DFT results

tetragonal CaCrF4 (No. 140) by r2SCAN => computed energy band gap 2.51 eV
rhombohedral LuO2Tl (No. 166) by HSE06+D3 => computed energy band gap 1.96 eV
tetragonal BiCu2In3Te4 (No. 119) by HSE06 => computed energy band gap 0.31 eV
cotunnite-type NOTa by HSE06 => computed energy band gap 3.20 eV; vs expt.: NOTa (β): band gap 2.4 eV